dried non-crystalline SiO2 with strained, surface-exposed Si and free OH at an areal density of 1.4 nm⁻², N atom (bonded to 2 C, and to Si of the surface) of intact adsorbed imidazole, coverage = 0.69/nm2 | PBEsol ΔSCF on r²SCAN+rVV10 geometries (remark: not checked against measurements; one small patch, and a learned potential made the glass; the surface is metastable, as it has a lower form) | core-level N 1s binding-energy shift (relative to N bonded to 2 C in gaseous imidazole) 2.62 eV
beta-Si3N4 in P63/m, C_Si, charge -2, atom: N with 1 C at 1.51 Å and 2 Si at 1.71 to 1.72 Å, 1.5 Å from the defect | PBEsol ΔSCF on r²SCAN geometries (remark: such values missed their lab check) | ΔEB(N 1s) relative to the same site in the perfect lattice -1.32 eV | N 1s binding energy minus its site-averaged value in the defect-free lattice -1.23 eV